First-principles data

Calculations on ScRhCu4 (F-43m, no. 216) (on the lattice of TiRhCu4) with PBEsol yield a bulk resistivity at room temperature of 22.2 μΩ cm.
With r2SCAN, we obtain for Hf2ZrAlC4 (Pmmm, no. 47) an electronic density of states near the Fermi level (within about 0.2 eV) of 0.387 states/eV per atom, a shear modulus (VRH average) of 134.7 GPa, a VRH Young's modulus of 336.9 GPa, a Poisson's ratio from the Hill-averaged bulk and shear moduli of 0.250, a longitudinal sound speed in the polycrystalline material of 6.714 km s⁻¹ and a transverse elastic wave velocity in the polycrystal of 3.874 km s⁻¹.
Calculations on Ba4SeS2Te (Pmmm, no. 47) (+0.5% uniaxial strain along [001]) with HSE06 yield a theoretical band-gap energy of 2.66 eV.
Calculations on Cd4ZnS2Te3 (R3m, no. 160) with LDA yield a heat of formation of -0.46 eV atom⁻¹.
With HSE06, we obtain for CsKPdC2 (P3m1, no. 156) (on the lattice of RbKPdC2) a theoretical lowest direct band-gap energy E_dir of 2.657 eV.
With r2SCAN, we obtain for Ag2CuAl3 (P-3m1, no. 164) a theoretical band-gap energy of 0.00 eV.
With HSE06, we obtain for MgNi3S4 (P-43m, no. 215) (on the lattice of MnNi3S4) a theoretical band-gap energy of 0.00 eV.
Calculations on HgCd4STe4 (R3m, no. 160) (+0.8% biaxial strain in the (0001) plane) with Stillinger-Weber (force field) yield a mean atomic volume of 32.3 A^3/atom.